| compound | case | method | remark | result |
|---|---|---|---|---|
| low-density a-InGaZnO4 (ρ = 5.24 g/cm³) | In atom (bonded to 5 O at 2.06 to 2.33 Å), defect-free quenched configuration #5 | DFT (r2SCAN) | such values missed their lab check, which had only other elements; a learned potential made the glass; the sign means little, as η is near 1 | ¹¹⁵In quadrupolar coupling constant C_Q -244 MHz; quadrupolar asymmetry parameter ηQ 0.91 |
| amorphous SiO2 with a surface OH density of 4.1 nm⁻² | Cl atom (in ClHSi; bonded to Si) of the adsorbed product of the step O-H* + O-SiHCl2* → (O)2SiHCl* + HCl (earlier: SiHCl3 binds at O-H and loses Cl as HCl), surface concentration Γ = 0.69 nm⁻² | HSE06 ΔSCF on r2SCAN+rVV10 geometries | its lab check passed, but had no case like this; one small patch, and a learned potential made the glass; the surface is metastable, as it has a lower form; the product may have lower forms | Cl 2p3/2 core-electron binding energy (CEBE) from the adsorbate-free substrate's vacuum level on a scale anchored to one measured line 205.97 eV |